Task: estimate the harmonic transition-state theory on optB88-vdW//rev-vdW-DF2 result for the reaction Mo(C6H6)2* → Mo(cyclo[CCHCHCHCHCH])(C6H6)* + H* on Si-terminated tetragonal MoSi2(112) precovered with 15.7 Si per nm² (1.65 nm² cell) (remark: the same calculation in rev-vdW-DF2 missed its lab check on clean surfaces' barriers; the surface itself rearranges; the layer rearranges into a lower form than its reference; the search may have missed a lower arrangement of the layer; the layer is metastable; the barrier may be too low, as DFT didn't follow the whole path; no saddle, as the path falls straight to the products; may be too fast, as any rise to the separated fragments isn't counted).
Answer: log10 of the forward rate constant in s⁻¹ at 200 °C 13.0, log10 of the forward rate constant in s⁻¹ at 300 °C 13.1, log10 of the forward rate constant in s⁻¹ at 400 °C 13.1 and log10 of the fraction of gas-phase collisions with the surface that lead to reaction at 300 °C 0.0

Q: What does r²SCAN give for Cu substituting for Si at the Σ5 (310)[001] symmetric tilt grain boundary in fluorite CoSi2 (solute coverage 1.12 atoms/nm²) (remark: not checked against measurements; a lower structure may exist)?
A: The lowest segregation energy relative to the same kind of site in bulk CoSi$_{2}$ (negative if bound) is -1.27 eV.

Q: What does r2SCAN on r2SCAN+rVV10 geometries give for a surface Ru atom (bonded to 9 Ru, and to N of the adsorbate; 0.1 Å above the adsorbate-free surface's top heavy atom) beside intact adsorbed NEt3 on bare Ru(0001) (coverage 0.99 per nm²)?
A: The Bader atomic charge q(Ru) in the electronic ground state is 0.08 e and the net Bader charge of the core-ionized ruthenium atom, core-hole charge included is -0.20 e.

Q: What does LDA give for Mg-substituted Pbca HfO$_{2}$ (antipolar orthorhombic), Mg/(all cations) = 3.12%, compensating O vacancy site fraction = 1.56% (on a (001) polar-phase template at +3% epitaxial strain, in its own energetically favored orientation, one Hf$_{31}$MgO$_{63}$ quasirandom configuration) (remark: not checked against measurements)?
A: The total energy difference with respect to the Pca2_1 ferroelectric film is -35.4 meV per formula unit.

Q: What does r2SCAN+rVV10 give for lanthanum-doped ZrO$_{2}$ in the polar Pca2_1 phase, La on 6.25% of cation sites with compensating V_O on 1.56% of O sites (Zr$_{30}$La$_{2}$O$_{63}$ SQS (one configuration), (001) film, in-plane strain +2% biaxial, single domain, long axis labelled 1, polarization axis labelled 3 with its sense taken from the fluorite parent)?
A: The clamped-ion contribution to the piezoelectric constant e33 is 0.57 C/m2, the ion-relaxation contribution to e33 is -2.80 C/m2 and the clamped-ion elastic stiffness C33 is 391 GPa.

Task: estimate the PBEsol on HSE06 geometries result for Cr on Ga's site in wurtzite GaN in P63mc (charge +1, spin 1, about C3v symmetry, nucleus: Ga with 4 N at 1.94 to 1.95 Å, 5.52 Å from the atom with the most spin, mean of 3 alike) (remark: the isotropic part lacks core polarization).
Answer: isotropic hf interaction constant a of ⁶⁹Ga 1.49 MHz and Ga-69 dipolar hyperfine constant A$_{dip}$ (A∥ = A$_{iso}$ + 2A_dip) 0.13 MHz

Q: What does r²SCAN give for an O atom (bonded to 2 In, 1 Ga and 1 Zn; 3.46 Å from the defect) at an O vacancy (charge +2; the missing O was bonded to 1 In and 2 Ga; nearest metals In at 2.2 Å, Ga at 2.7 Å, Ga at 2.8 Å, In at 3.3 Å and Ga at 3.5 Å) in a-In–Ga–Zn–O with cation ratio In:Ga:Zn = 1:4:1 (remark: not checked against measurements; a learned potential made the glass; without the cell's charged background, about 0.2 eV higher per unit of positive charge; with the core hole its sign may differ)?
A: The ΔE$_{B}$(O 1s, initial state) with respect to the pristine-film O average is 0.38 eV and the initial-state O 1s core-level shift (CLS) from the same atom's binding energy in the pristine structure is 0.15 eV.

Task: estimate the TASK result for an interface-adjacent H interstitial at the coherent Al$_{0.25}$Ga$_{0.75}$N/GaN(0001) heterointerface (2.5 Å into GaN from interface 2, N face (000$\bar{1}$) of GaN against Al$_{0.25}$Ga$_{0.75}$N, bonded to 1 N at charge +1 and to 3 Ga at charge -1) (remark: one site in one model; shallow levels aren't counted).
Answer: preferred charge state in the p-type limit (Fermi level at the GaN VBM) 1 e and q(E$_{F}$ = E$_{CBM}$), GaN -1 e

Task: estimate the GGA-PBEsol result for PRuTi in P$\bar{6}$2m (geometry optimized at the r²SCAN level).
Answer: Sharvin conductance per unit area through the (0001) plane 0.784 ×10¹⁵ S/m², Sharvin conductance per unit area through the (10$\bar{1}$0) plane 0.333 ×10¹⁵ S/m², Sharvin conductance per unit area through the (11$\bar{2}$0) plane 0.333 ×10¹⁵ S/m² and Sharvin conductance per unit area through the (10$\bar{1}$1) plane 0.683 ×10¹⁵ S/m²

Task: estimate the r²SCAN result for interstitial H in amorphous In-Ga-Zn oxide (In:Ga:Zn = 3:2:1) (174-atom sample no. 7) (remark: a learned potential made the glass; not checked against measurements; the RPA puts such levels lower in energy).
Answer: charge transition level ε(+1/-1) below the CBM using the lowest-energy site of each charge state (-1 state restricted to the hydride) -1.28 eV and (+1/-1) charge transition level below the conduction band minimum, between the most stable site of each charge state -0.88 eV

Q: What does RPBE//rev-vdW-DF2 give for the reaction CHCHCHCHCO* + O* → CCHCHCHCO* + OH* on Co(0001) (remark: not checked against measurements)?
A: The reaction energy with each species adsorbed separately is 0.16 eV.

Q: What does rev-vdW-DF2//r2SCAN+rVV10 give for acetone adsorbed on amorphous Al2O3 with 7.2 OH per nm² (adsorbed as the whole molecule, 0.90 per square nanometre) (remark: not checked against measurements; one small patch, and a learned potential made the glass; the surface is metastable, as it has a lower form)?
A: The ΔE$_{ads}$ (negative means binding) is -1.05 eV.